According to PBEsol, NbBiLi2O6 (R-3, #148) has a lowest optical-branch frequency at the BZ center (negative for an imaginary mode) of 127.3 cm^-1.

According to PBEsol, lithium tantalate (LiTaO3) (Cmcm, #63) has a lowest optical-branch frequency at the BZ center (negative for an imaginary mode) of 66.16 cm^-1 and an orientationally averaged electronic relative permittivity εr,∞ of 3.262. When LiTaO3 (R3c) is measured, the electronic permittivity is 4.73 (single crystal, at 500 nm, in the basal plane, square of index near 500 nm, not long-wavelength limit).

According to LDA, Al2GaSb3 (I-4m2, #119) has a lowest optical-branch frequency at the BZ center (negative for an imaginary mode) of 56.66 cm^-1.

According to PET-OMat-S (machine-learned potential), Ga3In2BSb6 (Pmm2, #25) has a lowest optical-branch frequency at the BZ center (negative for an imaginary mode) of 34.83 cm^-1.

At the PBEsol level, a sheet of CdBrI shows a lowest optical-branch frequency at the BZ center (negative for an imaginary mode) of 61.85 cm^-1.

According to PBEsol, VMg4N4 (P-43m, #215) has a lowest optical-branch frequency at the BZ center (negative for an imaginary mode) of 181.8 cm^-1.

At the PET-OMAD-S (machine-learned potential) level, lonsdaleite (carbon) shows a lowest optical-branch frequency at the BZ center (negative for an imaginary mode) of 497.4 cm^-1.

According to rev-vdW-DF2, CdCl2-type nickel iodide (remark: not the ground state) has a lowest optical-branch frequency at the BZ center (negative for an imaginary mode) of 72.32 cm^-1.

At the MACE-MPA-0 (machine-learned potential) level, Au2LiN (P4/mmm, #123) shows a lowest optical-branch frequency at the BZ center (negative for an imaginary mode) of -112.8 cm^-1.

At the PET-MAD-S 1.6 (machine-learned potential) level, rubidium telluride (Rb2Te) (P6_3/mmc, #194) (under an applied pressure of 4.5 GPa) shows a lowest optical-branch frequency at the BZ center (negative for an imaginary mode) of 57.72 cm^-1.

At the GFN1-xTB (tight binding) level, Al3P2As (P3m1, #156) (+1.5% biaxial strain parallel to (10-10)) shows a lowest optical-branch frequency at the BZ center (negative for an imaginary mode) of 61.17 cm^-1.

According to PET-MAD-S 1.6 (machine-learned potential), Mo2WReO12 (Imm2, #44) has a lowest optical-branch frequency at the BZ center (negative for an imaginary mode) of -91.93 cm^-1.

At the r2SCAN level, HgCd2S2Se (P3m1, #156) shows a lowest optical-branch frequency at the BZ center (negative for an imaginary mode) of 22.86 cm^-1.

At the rVV10 level, L10 PdPt shows a lowest optical-branch frequency at the BZ center (negative for an imaginary mode) of 135.1 cm^-1.

According to PET-OMat-S (machine-learned potential), TiW3Si8 (Immm, #71) has a lowest optical-branch frequency at the BZ center (negative for an imaginary mode) of 142.2 cm^-1.

According to SevenNet-l3i5 (machine-learned potential), HfHgCu2S4 (I-42m, #121) has a lowest optical-branch frequency at the BZ center (negative for an imaginary mode) of 42.45 cm^-1.

At the MACE-MPA-0 (machine-learned potential) level, TiSiO4 (Pmc21) shows a lowest optical-branch frequency at the BZ center (negative for an imaginary mode) of -41.67 cm^-1.

According to PBEsol, ordered Ge0.25Si0.75O2 (Cmmm, #65) (+1% biaxial strain parallel to (001)) has a lowest optical-branch frequency at the BZ center (negative for an imaginary mode) of 204.8 cm^-1, an orientationally averaged electronic relative permittivity εr,∞ of 3.685 and a mean long-wavelength refractive index of 1.920.

According to r2SCAN, WC-type tungsten mononitride has a lowest optical-branch frequency at the BZ center (negative for an imaginary mode) of 469.9 cm^-1.

According to EAM (force field), Au2PdPt (P2/m, #10) has a lowest optical-branch frequency at the BZ center (negative for an imaginary mode) of 52.60 cm^-1.

According to SevenNet-0 (machine-learned potential), ordered SrHf0.5Ti0.5O3 (I4/m, #87) has a lowest optical-branch frequency at the BZ center (negative for an imaginary mode) of -52.21 cm^-1.

According to PBEsol, hcp La (P63/mmc) (-0.8% biaxial strain in the (0001) plane) has a lowest optical-branch frequency at the BZ center (negative for an imaginary mode) of 30.03 cm^-1.

At the EAM (force field) level, Al6TaTi (Cmmm, #65) shows a lowest optical-branch frequency at the BZ center (negative for an imaginary mode) of -52.78 cm^-1.

At the PBEsol level, cubic barium stannate (Pm-3m, #221) (+1.5% [110] uniaxial strain) shows a lowest optical-branch frequency at the BZ center (negative for an imaginary mode) of 116.3 cm^-1.

At the r2SCAN level, 2H-gold shows a lowest optical-branch frequency at the BZ center (negative for an imaginary mode) of 34.26 cm^-1.

At the PBEsol level, ordered Sn0.25Ge0.25Si0.5O2 (Immm, #71) shows a lowest optical-branch frequency at the BZ center (negative for an imaginary mode) of 132.3 cm^-1, an orientationally averaged electronic relative permittivity εr,∞ of 3.995 and a mean long-wavelength refractive index of 1.999.

According to r2SCAN, ordered Si0.125Ge0.875 (Pmm2, #25) has a lowest optical-branch frequency at the BZ center (negative for an imaginary mode) of 80.32 cm^-1.

According to PET-OMat-S (machine-learned potential), magnesium silicon arsenide (MgSiAs2) (P3m1, #156) has a lowest optical-branch frequency at the BZ center (negative for an imaginary mode) of 63.75 cm^-1.

At the PBEsol+D3 level, trigonal selenium (+0.8% biaxial strain parallel to (0001)) shows a lowest optical-branch frequency at the BZ center (negative for an imaginary mode) of 135.6 cm^-1.

At the LDA level, RuSi2 (Fm-3m, #225) shows a lowest optical-branch frequency at the BZ center (negative for an imaginary mode) of 265.4 cm^-1.

According to MACE-MPA-0 (machine-learned potential), GaYN2 (R-3m, #166) has a lowest optical-branch frequency at the BZ center (negative for an imaginary mode) of 89.15 cm^-1.

At the PET-OMat-S (machine-learned potential) level, Ga7P3Sb4 (Imm2, #44) shows a lowest optical-branch frequency at the BZ center (negative for an imaginary mode) of 39.15 cm^-1.